DFT results

We ran RPBE//r2SCAN+rVV10 on the reaction F* + H* → HF(g) (recombinative desorption) at the two atoms of one dimer (Si-F and Si-H) on otherwise Cl-covered Si(001)-2×1 (2.36 nm² cell) (remark: not checked against measurements) and found that its energy of the separated products relative to the initial state is 2.66 eV, its reaction energy to the adsorbed products, before desorption is 2.50 eV and its desorption energy E_des of the gaseous product is 0.17 eV. When the elementary step SiH₄(ads) + Br(ads) → SiH₃(ads) + HBr(ads) on C54-TiSi₂(131) (Si/Ti termination, axes a < b < c) is calculated with r2SCAN+rVV10//rev-vdW-DF2 (remark: not checked against measurements), the reaction energy for separately adsorbed reactants and products is 1.04 eV. When the PCH₃* → CH₃* + P* step on a η2-CuAl(001) slab with Al/Cu termination, Miller indices referred to axes b < c < a is calculated with optB88-vdW//rev-vdW-DF2 (remark: not checked against measurements), the reaction energy for separately adsorbed reactants and products is -0.70 eV. When the reaction Mo(CH2CHCH2)Cp(CO)2* + O* → MoCp(CO)2* + CH2CH(CH2)O* on Mo(111) is calculated with optB88-vdW//rev-vdW-DF2 (remark: this method puts whole depositions too far uphill), the reaction energy for separately adsorbed reactants and products is 0.66 eV. We ran rev-vdW-DF2 on the dissociation AlH(acac)* → AlH* + acac* on the Al/Ru-terminated RuAl(110) surface (acac: acetylacetonate) (remark: this method puts whole depositions too far uphill) and found that its reaction energy for separately adsorbed reactants and products is 0.87 eV. When the decomposition of surface-bound COH to surface-bound CO and hydrogen adatom on Ir(100) is calculated with rev-vdW-DF2 (remark: not checked against measurements), the reaction energy for separately adsorbed reactants and products is -0.85 eV. We ran optB88-vdW//rev-vdW-DF2 on hydrogen loss from adsorbed HCHO (HCHO* → HCO* + H*) on the Rh(111) slab carrying 1.9 preadsorbed C5H4Me groups per nm² (1.57 nm² cell) (remark: not checked against measurements) and found that its reaction energy for separately adsorbed reactants and products is -0.48 eV. We ran optB88-vdW//rev-vdW-DF2 on the reaction ScCp2Cl* → ScCpCl* + (Cp)* on Sc/Si-terminated ScSi(010) (axes c < a < b) (remark: this method puts whole depositions too far uphill) and found that its reaction energy for separately adsorbed reactants and products is -0.04 eV. When the ligand transfer F* + AlCl(CH3)2 → CH3* + AlFCl(CH3), which hands CH3 to a top Sc atom (originally bonded to 5 F; already with 1 CH3 in place of as many F) on ScF3(100) at its fivefold site (1.62 nm² cell) is calculated with RPBE//r2SCAN+rVV10 (remark: not checked against measurements; other bonds change too), the reaction energy with products still adsorbed, relative to the separated reactants is 0.72 eV. When dissociation of adsorbed Al(N(CH₃)₂)I into adsorbed AlI and adsorbed N(CH₃)₂ on Al-terminated D023-ZrAl₃(110) is calculated with rev-vdW-DF2 (remark: this method puts whole depositions too far uphill), the reaction energy for separately adsorbed reactants and products is 0.17 eV. We ran r2SCAN+rVV10//rev-vdW-DF2 on CH₂CHCH* → CH₂CCH* + H* on the Al-terminated Ni₂Al₃(101̄1) surface (remark: not checked against measurements) and found that its reaction energy for separately adsorbed reactants and products is -0.17 eV. We ran PBE0-D3(BJ) on r2SCAN+rVV10 geometries on the reaction Zn-O + CH3OH → Zn-OCH3 + H-O of one molecule with one Zn-O bond in a-InGaZnO₄ (mean over 3 typical bonds) (remark: the same calculation in r2SCAN+rVV10 missed its lab check on reaction energies; a learned potential made the glass; the search is unsure in glasses with a metal; many such bonds gave no path; at some sites the attacked bond doesn't fully break; at some sites it includes a lasting rearrangement of the glass) and found that its ΔE_rxn (vs. free molecule + empty glass, negative = favourable) is 2.38 eV.